Calculated properties

1. bare (010) surface of NiSi (space group Pnma, b < a and b < c), surface Ni atom (bonded to 4 Si, and to C of the adsorbate; 0.3 Å above the adsorbate-free surface's top heavy atom; one of 2 alike) beside intact adsorbed dicobalt hexacarbonyl tert-butylacetylene, coverage 0.44 per nm²: r2SCAN on r2SCAN+rVV10 geometries (remark: the thin slab distorts; the surface is metastable, as it has a lower form; partly dissociated, with a bond stretched by over 18%; a bond of the surface opens) initial-state Bader charge of Ni (no core hole) -0.18 e, atoms-in-molecules (AIM) charge on Ni with the core vacancy present and its charge counted 0.10 e, initial-state Ni 2p3/2 CLS range over like atoms (max − min) 0.29 eV
2. nickel interstitial in amorphous Zn2SiO4, charge 0, mean over cells: r²SCAN (remark: a learned potential made the glass; charge or spin leaves the guest in some cells) Bader charge of Ni in the initial state of the migration 0.58 e, net spin moment at the initial site of the migration path 1 Bohr magnetons, Ni nearest-neighbor distance before migration 1.84 Å, E_strain of the glass (initial state of migration) 1.71 eV
3. Pd2Si (P-62m), Ni on Si's site, the lowest of the inequivalent sites: r²SCAN QTAIM atomic charge q(Ni) 0.11 e, local magnetic moment on Ni 0.8 Bohr magnetons, trace of the relaxation volume tensor 3.4 Å³, shortest nickel-silicon distance 2.32 Å, shortest nickel-palladium distance 2.49 Å
4. nickel interstitial in amorphous MgSiO3, charge -1, mean over cells' lowest sites: r²SCAN (remark: a learned potential made the glass) Bader effective charge of Ni, positive for electron loss 0.26 e, N↑ − N↓ 1 Bohr magnetons
5. nickel interstitial in amorphous Zr2Al2O7, charge 0, mean over cells' lowest sites: r²SCAN (remark: a learned potential made the glass; charge or spin leaves the guest in some cells) Bader effective charge of Ni, positive for electron loss 0.49 e, N↑ − N↓ 1 Bohr magnetons
6. nickel interstitial in amorphous GeSe, charge 0, mean over cells: r²SCAN (remark: a learned potential made the glass) Bader charge of Ni in the initial state of the migration -0.01 e, net spin moment at the initial site of the migration path 0.0 Bohr magnetons, Ni nearest-neighbor distance before migration 2.29 Å, E_strain of the glass (initial state of migration) 1.12 eV
7. added nickel atom in amorphous silicon oxycarbide with 9% C and no H, charge +1, mean over cells: r²SCAN (remark: the glass is a bond-switching model) Bader charge of Ni in the initial state of the migration 0.77 e, net spin moment at the initial site of the migration path 1 Bohr magnetons, Ni nearest-neighbor distance before migration 1.93 Å, E_strain of the glass (initial state of migration) 0.78 eV